Q: What does v2-sregTM give for cubic Hf2MoPt (Fm-3m, cubic)?
A: The density of states within about 0.2 eV of the Fermi energy is 0.345 states/eV per atom and the mean Fermi speed is 4.243 10⁵ m/s.

Q: What does vdW-DF3-opt1 give for MgAu2ZnSn (P3m1) (on the lattice of MgAu2ZnAl)?
A: The density of states within about 0.2 eV of the Fermi energy is 0.187 states/eV per atom.